First-principles data

orthorhombic BeCdSe<sub>2</sub>(100) surface (space group Pmn2<sub>1</sub>), 9.7 Å thick layer / PET-MAD-S 1.6 (machine-learned potential) / surface energy 0.33 J/m2
monoclinic Pb<sub>3</sub>CdSnTe<sub>5</sub>(010) surface (space group Cm), 9.0 Å thick layer / PET-OMat-S (machine-learned potential) / surface energy 0.13 J/m2
BaPd2GeAs (space group I4/mmm), (100) surface, 8.8 Å film / r2SCAN+rVV10 / surface energy 1.17 J/m2
rhombohedral YNi<sub>4</sub>Ga<sub>2</sub>Al(11-20) surface (space group R-3m), 10.0 Å thick layer / hybrid DFT (HSE06) (remark: doubtful: it includes the strain energy of another functional's geometry) / surface energy 1.60 J/m2
Pt3Ag (space group R-3m), (11-20) surface, 6.9 Å film / DFT (r2SCAN) / surface energy 1.85 J/m2
CdHg3ZnTe5 (space group R3m), (11-20) surface, 6.8 Å film / PET-OMat-S (machine-learned potential) / surface energy 0.14 J/m2
hexagonal HfZrSbAs(11-20) surface (space group P-6m2), 7.7 Å thick layer / DFT (PBEsol) / surface energy 1.57 J/m2
rhombohedral BaIrRh<sub>2</sub>In<sub>4</sub>(10-10) surface (space group R-3m), 5.2 Å thick layer / DFT-LDA (remark: doubtful: it includes the strain energy of another functional's geometry) / surface energy 1.23 J/m2
MgZnGa (space group P-6m2), (11-20) surface, 10.8 Å film / r2SCAN+D3(BJ) / surface energy 1.10 J/m2
MgPb2Se3 (space group P-3m1), (10-10) surface, 3.6 Å film / DFT (PBEsol) / surface energy 0.51 J/m2
monoclinic Sc<sub>2</sub>V<sub>3</sub>O<sub>8</sub>(100) surface (space group C2/m), 5.0 Å thick layer / MACE-MPA-0 (machine-learned potential) / surface energy 1.17 J/m2
rhombohedral LaYSeS(11-20) surface (space group R3m), 12.1 Å thick layer / r2SCAN+SOC (remark: doubtful: it includes the strain energy of another functional's geometry) / surface energy 1.03 J/m2
orthorhombic Sr<sub>2</sub>ZnPBi(100) surface (space group Cmc2<sub>1</sub>), 8.8 Å thick layer / DFT-LDA (remark: doubtful: it includes the strain energy of another functional's geometry) / surface energy 0.70 J/m2
cubic ReTe<sub>2</sub> (rhenium ditelluride) (space group Pa-3), (001) face, 9.8 Å thick layer / PET-OMat-S (machine-learned potential) / surface energy 0.44 J/m2
tetragonal V<sub>4</sub>Pt<sub>5</sub>Au(101) surface (space group P4/mmm), 10.7 Å thick layer / DFT (r2SCAN) (remark: doubtful) / surface energy 2.22 J/m2
Y5P4Sb (space group R-3m), (11-20) surface, 4.0 Å film / DFT (r2SCAN) / surface energy 1.19 J/m2
cubic SrLaAuGe(110) surface (space group F-43m), 5.3 Å thick layer / WC (remark: doubtful: it includes the strain energy of another functional's geometry) / surface energy 0.77 J/m2
orthorhombic ordered Mg<sub>0.5</sub>Zn<sub>0.5</sub>O(100) surface (space group Pmma), 19.1 Å thick layer / r2SCAN+D4 / surface energy 1.12 J/m2
monoclinic InSn<sub>3</sub>Bi(010) surface (space group P2<sub>1</sub>/m), 8.0 Å thick layer / HISS+SOC (remark: doubtful: it includes the strain energy of another functional's geometry) / surface energy 0.29 J/m2
tetragonal SrMoNiP<sub>2</sub>(100) surface (space group I-4m2), 7.8 Å thick layer / TM (remark: doubtful: it includes the strain energy of another functional's geometry) / surface energy 1.55 J/m2
monoclinic ordered Cd<sub>0.8</sub>Zn<sub>0.2</sub>Te(010) surface (space group Cm), 4.5 Å thick layer / r2SCAN+SOC (remark: doubtful: it includes the strain energy of another functional's geometry) / surface energy 0.23 J/m2
tetragonal LaAg<sub>2</sub>Al<sub>2</sub>(100) surface (space group I4/mmm), 4.5 Å thick layer / SOGGA (remark: doubtful: it includes the strain energy of another functional's geometry) / surface energy 1.29 J/m2
tetragonal MgAg<sub>2</sub>GeSe<sub>4</sub>(100) surface (space group I-4), 11.9 Å thick layer / hybrid DFT (HSE06) (remark: doubtful: it includes the strain energy of another functional's geometry) / surface energy 0.49 J/m2
Ni2Zn2Ge (space group P-3m1), (10-10) surface, 3.4 Å film / hybrid DFT (HSE06) (remark: doubtful: it includes the strain energy of another functional's geometry) / surface energy 1.64 J/m2